- Cr3AlB2 (space group Pmmn, orthorhombic): r2SCAN meta-GGA shear modulus μ 170 GPa, Young's modulus (Y) 389 GPa
- Li3NbO4 (space group P2/c), compare: structure: LDA against the same structure ΔE (LDA) relative to the lower-lying structure reported for this attempt 4 meV/atom
- Ba3Zr4O11 (space group Cmmm, orthorhombic): r2SCAN meta-GGA ΔE_f -3.58 eV atom⁻¹
- Cs3AuSe (space group Cmcm, orthorhombic): DFT (PBE) ΔE_f -0.73 eV atom⁻¹
- NaMn2Ge2 (space group I4/mmm, tetragonal): r2SCAN meta-GGA ΔE_f -0.17 eV atom⁻¹
- CsVI3 (space group P63/mmc): HSE06+D3 calculated minimum direct band gap 3.72 eV, theoretical density 5.11 g cm⁻³
- Tm2Ir3Cu (space group R-3m, rhombohedral): the free ion's multiplets μ_eff (free f ion, 300 K) 7.6 μB
- Th2Se3S (space group Pmc2_1, orthorhombic): r2SCAN+rVV10 cell volume per atom 24.5 Å³/atom
- LiTlGe2O6 (space group P-31c, trigonal): r2SCAN meta-GGA ΔE_f -1.64 eV atom⁻¹
- Rb2BiF5 (space group Cmcm): r2SCAN meta-GGA theoretical density 5.12 g cm⁻³, cohesive energy of the solid 3.82 eV atom⁻¹
- KYTe2 (space group R-3m): r2SCAN meta-GGA theoretical density 4.46 g cm⁻³, energy above the convex hull of competing phases -153 meV/atom, cohesive energy of the solid 4.05 eV atom⁻¹
- SiNCl (space group Pca21): rev-vdW-DF2 magnetic moment 0.00 μB/atom
- KTiBr5 (space group R32, rhombohedral): r2SCAN+rVV10 cell volume per atom 31.1 Å³/atom
- Sr2TiIrO6 (space group C2/m, monoclinic): r2SCAN meta-GGA magnetic moment 0.10 μB/atom
- BaCoF5 (space group C2/m, monoclinic): r2SCAN+U magnetic moment 0.00 μB/atom
- Ca3Ti4F22 (space group P1, triclinic): a learned potential, on a structure that the potential relaxed and DFT didn't V_MLIP (MLIP-relaxed geometry, not DFT-relaxed) 16.09 Å³/atom, MLFF formation energy E_form of the MLFF-optimised structure without DFT re-optimisation -3.697 eV atom⁻¹, MLP-predicted formation energy with respect to competing phases for a structure relaxed by the MLP only, without DFT 58 meV/atom
- Ti3Te (space group Pm-3n, cubic): r2SCAN meta-GGA cell volume per atom 17.5 Å³/atom
- LiVCl3 (space group C2/m): r2SCAN+U+rVV10 magnetic moment 0.00 μB/atom
- Cu2HgPdO4 (space group C2, monoclinic): r2SCAN meta-GGA maximum magnetic moment on an individual atom 0.55 μB, magnetisation μ_0M 0.00 T, FM stabilisation energy against the most favourable competing order -80.8 meV per magnetic atom
- Ca2CN (space group C2/m): r2SCAN meta-GGA magnetic moment 0.00 μB/atom
- Co2Ni2P (space group P4/nmm): r2SCAN meta-GGA (remark: the magnetic order is undecided) maximum magnetic moment on an individual atom 1.34 μB, magnetisation μ_0M 0.63 T, absolute spin polarisation at the Fermi level 55 %, FM stabilisation energy against the most favourable competing order 1 meV per magnetic atom
- KMnCrF6 (space group F-43m, cubic): r2SCAN meta-GGA cell volume per atom 14.3 Å³/atom
- BaNdV2O6 (space group Fm-3m, cubic), no spin: DFT (PBE) ΔE_f -2.71 eV atom⁻¹
- Nb2Br7F3 (space group C2, monoclinic): r2SCAN+rVV10 calculated minimum direct band gap 2.09 eV